DFT results

| Crystal | Symmetry | Method | Calculated minimum direct band gap (G0W0+SOC) [eV] | Calculated energy of the minimum direct gap above Eg in G₀W₀ with SO coupling [eV] |
|---|---|---|---|---|
| monoclinic Bi3SbSe6 | P21/m, monoclinic | G₀W₀@r²SCAN (with r²SCAN's spin-orbit coupling added) | 1.07 | 0.05 |
| spinel magnesium indium sulfide | - | G₀W₀@r²SCAN (with r²SCAN's spin-orbit coupling added) | 3.10 | 0.00 |